At the r2SCAN meta-GGA level, an O atom (bonded to 3 In; 2.85 Å from the defect) at interstitial H (charge -1; as H on metal; nearest metals In at 1.9 Å, In at 2.0 Å, Zn at 2.7 Å, In at 2.9 Å and In at 3.5 Å) in amorphous ternary oxide containing indium and zinc in a mole ratio of 5 to 1 (remark: not checked against measurements; a learned potential made the glass; usually not the lowest form at this charge; includes a lasting rearrangement of the glass; without the cell's charged background, about 0.2 eV higher per unit of positive charge; with the core hole its sign may differ) shows a ΔE_B(O 1s, initial state) with respect to the pristine-film O average of -0.48 eV and an initial-state O 1s core-level shift (CLS) from the same atom's binding energy in the pristine structure of 0.05 eV.
According to r2SCAN meta-GGA, an O atom (bonded to 2 Ga and 2 Zn; to 2 Ga and 1 Zn without the defect; 3.29 Å from the defect) at an O vacancy (charge +2; the missing O was bonded to 1 Ga and 2 Zn; nearest metals Ga at 2.2 Å, Zn at 2.4 Å, Zn at 2.6 Å, Ga at 3.2 Å and Ga at 3.5 Å) in amorphous mixed oxide of indium, gallium and zinc in the atomic proportions 1:4:1 (remark: not checked against measurements; a learned potential made the glass; includes a lasting rearrangement of the glass; without the cell's charged background, about 0.2 eV higher per unit of positive charge; with the core hole its sign may differ) has a ΔE_B(O 1s, initial state) with respect to the pristine-film O average of 0.89 eV and an initial-state O 1s core-level shift (CLS) from the same atom's binding energy in the pristine structure of 0.64 eV.
At the r2SCAN meta-GGA level, an O atom (bonded to 1 Ga and 3 Zn; 3.94 Å from the defect) at interstitial H (charge -1; as a hydroxyl; nearest metals Ga at 2.3 Å, Ga at 2.5 Å, Ga at 2.5 Å, Zn at 3.0 Å and Zn at 3.5 Å) in amorphous ternary oxide containing gallium and zinc in a mole ratio of 1 to 2 (remark: not checked against measurements; a learned potential made the glass; metals trap two of the electrons, and in HSE06 such forms are almost never as stable as charge +1; without the cell's charged background, about 0.2 eV higher per unit of positive charge; with the core hole its sign may differ) shows a ΔE_B(O 1s, initial state) with respect to the pristine-film O average of 0.69 eV and an initial-state O 1s core-level shift (CLS) from the same atom's binding energy in the pristine structure of -0.02 eV.
At the r2SCAN meta-GGA level, an O atom (bonded to 1 In, 1 Ga and 1 Zn; 2.95 Å from the defect) at an O vacancy holding two H (charge 0; as two H on metals; the missing O was bonded to 3 In and 1 Zn; nearest metals Zn at 2.3 Å, In at 2.3 Å, In at 2.4 Å, In at 2.5 Å and In at 3.0 Å) in amorphous mixed oxide of indium, gallium and zinc in the atomic proportions 1:3:6 (remark: not checked against measurements; a learned potential made the glass; with the core hole its sign may differ) shows a ΔE_B(O 1s, initial state) with respect to the pristine-film O average of -0.46 eV and an initial-state O 1s core-level shift (CLS) from the same atom's binding energy in the pristine structure of 0.04 eV.
At the r2SCAN meta-GGA level, an O atom (bonded to 2 In and 1 Ga; 2.86 Å from the defect) at an O vacancy holding one H (charge +1; as H on metal; the missing O was bonded to 4 In; nearest metals In at 2.0 Å, In at 2.2 Å, In at 2.2 Å, In at 2.3 Å and Ga at 3.3 Å) in amorphous mixed oxide of indium, gallium and zinc in the atomic proportions 3:2:1 (remark: not checked against measurements; a learned potential made the glass; without the cell's charged background, about 0.2 eV higher per unit of positive charge; with the core hole its sign may differ) shows a ΔE_B(O 1s, initial state) with respect to the pristine-film O average of -0.45 eV and an initial-state O 1s core-level shift (CLS) from the same atom's binding energy in the pristine structure of 0.08 eV.
According to r2SCAN meta-GGA, an O atom (bonded to 4 In; 3.10 Å from the defect) at an O vacancy holding one H (charge +1; as H on metal; the missing O was bonded to 4 In; nearest metals In at 1.9 Å, In at 2.1 Å, In at 2.4 Å, In at 2.6 Å and In at 3.3 Å) in amorphous ternary oxide containing indium and zinc in a mole ratio of 2 to 1 (remark: not checked against measurements; a learned potential made the glass; without the cell's charged background, about 0.2 eV higher per unit of positive charge; with the core hole its sign may differ) has a ΔE_B(O 1s, initial state) with respect to the pristine-film O average of -0.06 eV and an initial-state O 1s core-level shift (CLS) from the same atom's binding energy in the pristine structure of 0.02 eV.
According to r2SCAN meta-GGA, an O atom (bonded to 1 In and 3 Zn; 2.91 Å from the defect) at an O vacancy with one H 2.5 Å away (charge -1; as H on metal; the missing O was bonded to 1 In and 3 Zn; the metals nearest to the vacant site are Zn at 1.5 Å, Zn at 1.7 Å, In at 2.1 Å, Zn at 2.1 Å and Zn at 3.1 Å) in amorphous ternary oxide containing indium and zinc in a mole ratio of 1 to 3 (remark: not checked against measurements; a learned potential made the glass; it may ionize in a larger cell; metals trap two of the electrons, and in HSE06 such forms are almost never as stable as charge +1; without the cell's charged background, about 0.2 eV higher per unit of positive charge; with the core hole its sign may differ) has a ΔE_B(O 1s, initial state) with respect to the pristine-film O average of -0.04 eV and an initial-state O 1s core-level shift (CLS) from the same atom's binding energy in the pristine structure of 0.08 eV.
According to r2SCAN meta-GGA, an O atom (bonded to 3 Ga; 2.77 Å from the defect) at an O vacancy holding one H (charge +1; as H on metal; the missing O was bonded to 3 Ga; nearest metals Ga at 1.6 Å, Ga at 1.9 Å, Ga at 2.3 Å, Ga at 3.2 Å and Ga at 3.6 Å) in amorphous ternary oxide containing gallium and zinc in a mole ratio of 5 to 1 (remark: not checked against measurements; a learned potential made the glass; includes a lasting rearrangement of the glass; without the cell's charged background, about 0.2 eV higher per unit of positive charge; with the core hole its sign may differ) has a ΔE_B(O 1s, initial state) with respect to the pristine-film O average of 0.69 eV and an initial-state O 1s core-level shift (CLS) from the same atom's binding energy in the pristine structure of -0.27 eV.
According to r2SCAN meta-GGA, an O atom (bonded to 1 In and 2 Ga; 3.88 Å from the defect) at an O vacancy holding one H (charge +1; as H on metal; the missing O was bonded to 3 In and 1 Ga; nearest metals Ga at 1.8 Å, In at 2.2 Å, In at 2.3 Å, In at 2.8 Å and Ga at 3.4 Å) in amorphous ternary oxide containing indium and gallium in a mole ratio of 3 to 1 (remark: not checked against measurements; a learned potential made the glass; without the cell's charged background, about 0.2 eV higher per unit of positive charge; with the core hole its sign may differ) has a ΔE_B(O 1s, initial state) with respect to the pristine-film O average of 0.55 eV and an initial-state O 1s core-level shift (CLS) from the same atom's binding energy in the pristine structure of 0.12 eV.
According to r2SCAN meta-GGA, an O atom (bonded to 1 In and 3 Zn; 3.36 Å from the defect) at an O vacancy (charge +2; the missing O was bonded to 1 Ga and 3 Zn; nearest metals Zn at 2.2 Å, Ga at 2.2 Å, Zn at 2.2 Å, Zn at 2.6 Å and Ga at 3.2 Å) in amorphous mixed oxide of indium, gallium and zinc in the atomic proportions 2:1:3 (remark: not checked against measurements; a learned potential made the glass; includes a lasting rearrangement of the glass; without the cell's charged background, about 0.2 eV higher per unit of positive charge; with the core hole its sign may differ) has a ΔE_B(O 1s, initial state) with respect to the pristine-film O average of 0.03 eV and an initial-state O 1s core-level shift (CLS) from the same atom's binding energy in the pristine structure of -0.13 eV.
According to r2SCAN meta-GGA, an O atom (bonded to 1 In and 2 Ga; 3.63 Å from the defect) at interstitial H (charge -1; as a hydroxyl; nearest metals In at 2.5 Å, In at 2.5 Å, In at 2.5 Å, Ga at 2.9 Å and Ga at 3.1 Å) in amorphous ternary oxide containing indium and gallium in a mole ratio of 1 to 2 (remark: not checked against measurements; a learned potential made the glass; metals trap two of the electrons, and in HSE06 such forms are almost never as stable as charge +1; includes a lasting rearrangement of the glass; without the cell's charged background, about 0.2 eV higher per unit of positive charge; with the core hole its sign may differ) has a ΔE_B(O 1s, initial state) with respect to the pristine-film O average of 0.32 eV and an initial-state O 1s core-level shift (CLS) from the same atom's binding energy in the pristine structure of 0.33 eV.
According to r2SCAN meta-GGA, an O atom (bonded to 2 Ga and 1 Zn; 2.94 Å from the defect) at interstitial H (charge +1; as a hydroxyl; nearest metals Zn at 2.3 Å, Ga at 2.6 Å, Ga at 2.6 Å, Zn at 2.6 Å and Zn at 2.7 Å) in amorphous ternary oxide containing gallium and zinc in a mole ratio of 1 to 1 (remark: not checked against measurements; a learned potential made the glass; without the cell's charged background, about 0.2 eV higher per unit of positive charge; with the core hole its sign may differ) has a ΔE_B(O 1s, initial state) with respect to the pristine-film O average of 0.38 eV and an initial-state O 1s core-level shift (CLS) from the same atom's binding energy in the pristine structure of 0.38 eV.
At the r2SCAN meta-GGA level, an O atom (neighbours Ga at 1.81 Å (which has 4 O), Ga at 1.87 Å (4 O), Ga at 1.92 Å (5 O)) in amorphous ternary oxide containing gallium and zinc in a mole ratio of 2 to 1 (defect-free, quenched sample 7) (remark: not checked against measurements; a learned potential made the glass) shows a ΔE_B(O 1s, initial state) with respect to the pristine-film O average of -0.15 eV.
According to r2SCAN meta-GGA, an O atom (bonded to 1 In and 2 Ga; 3.97 Å from the defect) at an O vacancy (charge 0; the missing O was bonded to 1 In and 2 Ga; nearest metals In at 1.4 Å, Ga at 1.8 Å, Ga at 2.3 Å, In at 3.5 Å and In at 3.5 Å) in amorphous In-Ga-Zn oxide (In:Ga:Zn = 3:1:1) (remark: not checked against measurements; a learned potential made the glass; it may ionize in a larger cell; with the core hole its sign may differ) has a ΔE_B(O 1s, initial state) with respect to the pristine-film O average of -0.28 eV and an initial-state O 1s core-level shift (CLS) from the same atom's binding energy in the pristine structure of 0.27 eV.
At the r2SCAN meta-GGA level, an O atom (bonded to 1 In, 1 Ga and 1 Zn; to 1 In, 1 Ga and 2 Zn without the defect; 2.23 Å from the defect) at an O vacancy with one H 3.2 Å away (charge -1; as H on metal; the missing O was bonded to 3 In and 1 Ga; the metals nearest to the vacant site are Zn at 1.4 Å, In at 1.8 Å, In at 2.3 Å, Ga at 3.0 Å and Ga at 3.5 Å) in low-density a-InGaZnO4 (ρ = 5.53 g/cm³) (remark: not checked against measurements; a learned potential made the glass; metals trap two of the electrons, and in HSE06 such forms are almost never as stable as charge +1; includes a lasting rearrangement of the glass; without the cell's charged background, about 0.2 eV higher per unit of positive charge; with the core hole its sign may differ) shows a ΔE_B(O 1s, initial state) with respect to the pristine-film O average of 0.17 eV and an initial-state O 1s core-level shift (CLS) from the same atom's binding energy in the pristine structure of 0.30 eV.
At the r2SCAN meta-GGA level, an O atom (neighbours In at 2.10 Å (which has 6 O), In at 2.15 Å (6 O), In at 2.18 Å (5 O), In at 2.45 Å (6 O); 2.57 Å from the defect) at interstitial H (charge -1; as H on metal; nearest metals In at 1.9 Å, In at 2.0 Å, In at 2.8 Å, In at 3.3 Å and In at 3.6 Å) in glassy In2O3 (remark: not checked against measurements; a learned potential made the glass; usually not the lowest form at this charge; without the cell's charged background, about 0.2 eV higher per unit of positive charge; with the core hole its sign may differ) shows a ΔE_B(O 1s, initial state) with respect to the pristine-film O average of -0.66 eV and an initial-state O 1s core-level shift (CLS) from the same atom's binding energy in the pristine structure of -0.55 eV.